Calculated properties

Formula	Space group	System	Method	Remark	Stored defect energy after relaxation [eV]
cubic SiC	F-43m	struck C lattice atom, bonded to 4 Si, 184-atom cell at 0 K, kicked along [1 0.08 0.09], 55° from pointing at a bonded neighbour, on a line that passes 0.5 Å from the C atom 4.3 Å ahead, one trajectory after a recoil of 22.6 eV	RPBE on r²SCAN geometries	not checked against measurements	10.98
Si3N4	-	struck N lattice atom, β-Si3N4 structure, on a threefold axis, bonded to 3 Si, 182-atom cell at 0 K, kicked along [-0.17 -0.01 0.19 -1], 70° from pointing at a bonded neighbour, on a line that passes 1.2 Å from the N atom 3.8 Å ahead, one trajectory after a recoil of 15.7 eV	RPBE on r²SCAN geometries	not checked against measurements	7.76